formula & case & theory & remark & result \\
\hline
surface decomposition of Al(C2H5)2Cl* to Al(C2H5)2* + Cl* on the Al termination of θ-CuAl2(001) & - & harmonic transition-state theory on RPBE//rev-vdW-DF2 & - & log10(k1/s⁻¹), forward step, T = 200 °C 9.1; log10(k1/s⁻¹), forward step, T = 300 °C 9.6; log10(k1/s⁻¹), forward step, T = 400 °C 10.0; log10 of the site-normalized backward rate constant in s⁻¹ at unit coverages, 300 °C 12.2; log10 of the reactive sticking coefficient at 300 °C -3.9 \\
Mg in place of one Al atom 1.1 Å below the Al-terminated Al3Ti(110) surface & - & rev-vdW-DF2 & - & height of the magnesium atom over the uppermost atoms of the pristine surface -1.07 Å; off-site displacement of Mg 0.03 Å; nearest-neighbor Mg–Ti distance 2.78 Å; nearest-neighbor Mg–Al distance 2.80 Å; net Bader charge of Mg 1.35 e; maximum host-atom displacement Δr_max 0.07 Å \\
an isolated pair of neutral V and Re atoms & lowest electronic state found, relative to the separate atoms & scalar-relativistic CCSD(T) & not checked against measurements & interaction energy at a separation of 0.4 Å 4361.3 eV; interaction energy at a separation of 0.45 Å 3041.0 eV; interaction energy at a separation of 0.5 Å 2177.8 eV; interaction energy at a separation of 0.6 Å 1185.0 eV; interaction energy at a separation of 0.7 Å 661.4 eV; interaction energy at a separation of 0.8 Å 370.6 eV \\
HCHO adsorbed on amorphous Al2O3 with 7.2 OH per nm² & coverage 0.90 per nm², reacted: CH3O2 (with OH from the surface, on Al) & RPBE-D3//r2SCAN+rVV10 & not checked against measurements; one small patch, and a learned potential made the glass; the surface is metastable, as it has a lower form; other products may be lower & ΔE_ads, reactive, from the gas phase (exothermic < 0) -0.84 eV \\